Simulation summary

[HSE06] tetragonal La4PdNi (P4/mcc, #124), neutral lanthanum self-interstitial, 24-atom simulation cell, with respect to the elemental phases (remark: doubtful: it includes the strain energy of another functional's geometry): formation energy E_f = 1.9 eV
[PET-OMat-S (machine-learned potential)] orthorhombic LaPtSi2 (Cmcm, #63): volume = 20 A^3/atom
[RS-DDH] monoclinic YAgW2O8 (C2/m, #12), neutral oxygen monovacancy (site 3 of 5), supercell size: 24 atoms (remark: doubtful): calculated widest DOS gap near the Fermi level E_F = 2.732 eV
[HSE12s] monoclinic Co3PtPd2 (C2/m, #12), (100)-oriented surface, film thickness 5.5 Å: calculated bandgap = 0.0 eV
[PBEsol] TiMn2O6 (P-31m) (remark: not the ground state): Debye temperature Θ_D from the average sound velocity = 808.1 K
[PBEsol] In4Cu4Bi3Sb (P-43m): ΔE_mix vs. F-43m InCuSb and F-43m InCuBi = -0.474 meV/atom
[HSE06] cubic KSrRhH6 (F-43m, #216), platinum replacing rhodium, on 1 of 8 sublattice sites (remark: doubtful): net μ_spin per cell = 0.250 Bohr magnetons, largest local spin magnetic moment μ_spin = 0.027 Bohr magnetons
[rMS-RPBEl] cubic TaPtAl (F-43m, #216), (110)-oriented surface, film thickness 6.4 Å: work function φ = 4.2 eV
[AM05] tetragonal MoNi8 (I4/mmm, #139), (100)-oriented surface, film thickness 3.7 Å: calculated bandgap = 0.0 eV
[r2SCAN] rhombohedral Hf2S3 (R-3, #148), (11-20)-oriented surface, film thickness 12.1 Å: mean NN distance = 2.496 Å, film thickness t from the outermost nuclear positions = 12.13 Å, shortest interatomic distance = 2.414 Å
[SOGGA] rhombohedral Ga5N4As (R3m, #160), neutral gallium monovacancy (site 5 of 5), 30-atom simulation cell, with respect to the elemental phases (remark: doubtful: it includes the strain energy of another functional's geometry): formation energy E_f = 3.6 eV
[rev-vdW-DF2] SnTeS4, neutral tin monovacancy in a sheet, supercell size: 36 atoms: E_vac − E_CBM = 6.2 eV